Computed values

According to PBE, trigonal Sn<sub>7</sub>Ge<sub>3</sub>C<sub>2</sub> [P3m1] has an enthalpy of formation of 0.51 eV per atom.

At the revTPSS level, tetragonal Co<sub>2</sub>Pd<sub>3</sub>Si<sub>10</sub> [I4/mmm] (remark: doubtful: it includes the strain energy of another functional's geometry) shows an enthalpy of formation of -0.37 eV per atom.

At the PBE level, orthorhombic Zr<sub>2</sub>Ag [Cmmm] shows an enthalpy of formation of 0.04 eV per atom.

At the AM05 level, tetragonal Co<sub>2</sub>NiSi<sub>6</sub> [I4/mmm] (remark: doubtful: it includes the strain energy of another functional's geometry) shows an enthalpy of formation of -0.59 eV per atom.